Computed values

compound & system & method & remark & result \\
\hline
clean GaN(10-10) & band of the antisymmetric C-H stretch of CH3 bonded to Si (the highest in wavenumber of 3 such; 2 modes per cell) at the reacting site after the step SiMe3(NMe2) → SiMe3* + NMe2*, 1.0 nm² cell & rev-vdW-DF2 & the product may have lower forms & intensity-weighted average harmonic wavenumber 3075 cm^-1 \\
the gas-phase dissociative ionization e⁻ + ZrCl2(NMe2)2 → ZrCl2(NMe2) + NMe2⁺ (rearranged) + 2 e⁻ & - & PBE0-D3(BJ)//ωB97X-D3(BJ) & not checked against measurements & 0 K thermochemical threshold energy 9.57 eV \\